Calculated properties

1. atomic O on the Co/Si-terminated CoSi2(110) surface, 1.2 O atoms/nm², most stable site: r2SCAN+rVV10 on rescaled rev-vdW-DF2 geometries (remark: the same calculation in rev-vdW-DF2 missed its lab check on pure metals) adsorption energy of O relative to H2O(g) − H2(g) (negative = exothermic) -1.30 eV
2. AlN(0001):H, reaction AlCH3(g) → AlCH3* (adsorption of a growth species), H on three top atoms in four, 1.00 nm² cell: RPBE//r2SCAN+rVV10 (remark: not checked against measurements) adsorption energy E_ads (negative if bound) -2.61 eV
3. clean GaAs(001)(2×4)-β2, reaction Sb2(g) → Sb2* (adsorption of a growth species), 2.55 nm² cell: rev-vdW-DF2//r2SCAN+rVV10 (remark: not checked against measurements) adsorption energy E_ads (negative if bound) -1.68 eV
4. atomic Cl on the TiN(100) surface, 1.4 Cl atoms/nm², most stable site: RPBE on rescaled rev-vdW-DF2 geometries (remark: the same calculation in rev-vdW-DF2 missed its lab check on pure metals) E_ads(Cl) with μ_Cl = E(HCl, g) − ½ E(H2, g), negative if exothermic -1.26 eV
5. atomic C on the Ni-terminated δ-Ni2Si(100) surface, axes b < a < c, 1.9 C atoms/nm², most stable site: r2SCAN+rVV10 on rescaled rev-vdW-DF2 geometries (remark: the same calculation in rev-vdW-DF2 missed its lab check on pure metals; the clean slab may be magnetic) energy of adsorption per C atom from CH4 gas, releasing 2 H2 to the gas phase (negative for an exothermic reaction) 2.63 eV
6. one N2 molecule on free-standing graphene with a six-atom hole (one ring): HSE06-D3(BJ) on r2SCAN+rVV10 geometries (remark: r2SCAN+rVV10 missed its lab check on the few such cases measured; the molecule can also react with the sheet) energy of physisorption (negative if energetically favourable) -0.133 eV
7. atomic oxygen adsorbed on the aluminum-terminated (100) surface of NiAl, 1.5 O atoms/nm², most stable site: RPBE on rescaled rev-vdW-DF2 geometries (remark: the same calculation in rev-vdW-DF2 missed its lab check on pure metals; the clean slab may be magnetic) adsorption energy of O relative to H2O(g) − H2(g) (negative = exothermic) -1.59 eV
8. atomic C on the ferromagnetically ordered Ni(111) surface, 2.1 C atoms/nm², most stable site: BEEF-vdW on rescaled rev-vdW-DF2 geometries (remark: the same calculation in rev-vdW-DF2 missed its lab check on pure metals) energy of adsorption per C atom from CH4 gas, releasing 2 H2 to the gas phase (negative for an exothermic reaction) 2.22 eV